First-principles data

Formula  Symmetry  Functional  Atomic volume [Å³/atom]
ZrTi3Si3Ge  Pm  r2SCAN  15.8